First-principles data

* β-Si3N4(0001) with 6.0 NH2 and 6.0 NH per nm², band of the antisymmetric deformation of CH3 bonded to N (4 modes per cell) at the reacting site after the step N-H* + SiMe2(NMe2)2 → N-SiMe2(NMe2)* + HNMe2, 1.5 nm² cell: DFT-PBEsol (remark: such values missed their lab check in r2SCAN+rVV10; the product may have lower forms) harmonic band position averaged over modes with intensities as weights 1416 cm⁻¹
* diamond cubic Si (Fd-3m), As on Si's site next to interstitial C, charge -1, Cs symmetry, local vibrational mode: the highest of 2: DFT-r2SCAN wave number within the harmonic approximation 968 cm⁻¹, harmonic wavenumber for a supercell of 64 lattice sites with single-k-point sampling 981 cm⁻¹, harmonic LVM frequency (defect carbon as ¹³C instead of ¹²C) 936 cm⁻¹
* Ge(100)-(2×1) with coadsorbed OH and H (one pair per dimer, all OH along one edge of the dimer row), band of the O-H stretch of OH bonded to Ge (3 modes per cell) at the reacting site before the step O-H* + MoO2Cl2 → O-MoO2Cl* + HCl, cell area 1.3 nm²: r2SCAN+rVV10 harmonic band position averaged over modes with intensities as weights 3758 cm⁻¹, anharmonic wavenumber estimated from a Morse potential 3570 cm⁻¹, harmonic wavenumber ν̃ of the deuterated analogue (D instead of H) 2736 cm⁻¹
* HfO2 (hafnium oxide) (Pca21), H interstitial, charge +1, C1 symmetry, local vibrational mode: the highest of 3, mainly a stretch of O-H: PBEsol at r2SCAN's lattice wave number within the harmonic approximation 3354 cm⁻¹
* amorphous SiO2 with 4.1 Si-CH3 per nm², band of the symmetric C-H stretch of CH3 bonded to Si (6 modes per cell), cell area 1.5 nm²: r2SCAN+rVV10 (remark: such values missed their lab check in r2SCAN+rVV10; one small patch, and a learned potential made the glass) harmonic band position averaged over modes with intensities as weights 3038 cm⁻¹, anharmonic wavenumber estimated from a Morse potential 2914 cm⁻¹, harmonic wavenumber ν̃ of the deuterated analogue (D instead of H) 2186 cm⁻¹
* hydroxylated α-Al2O3(0001) (15.3 bridging OH/nm²), band of the C-C stretch of CH bonded to two C and Hf (mixed with the C-C stretch of CH bonded to two C; bend of CH bonded to two C and Hf; the 3rd highest in wavenumber of 4 such; one mode per cell) at the reacting site after the step O-H* + Hf(MeCp)2Me(OMe) → O-Hf(MeCp)2(OMe)* + CH4, cell area 1.4 nm²: r2SCAN+rVV10 (remark: such values missed their lab check in r2SCAN+rVV10; the product may have lower forms) wave number (harmonic) 1355 cm⁻¹
* 4H-silicon carbide, Al incorporated on the Si sublattice paired with the F interstitial, 4H polytype, charge 0, Cs symmetry, local vibrational mode: the 2nd highest of 4, mostly of atoms other than the defect's F and Al, in a phonon gap: RPBE at r2SCAN's lattice (remark: its lab check passed, but had no case like this) wave number within the harmonic approximation 702 cm⁻¹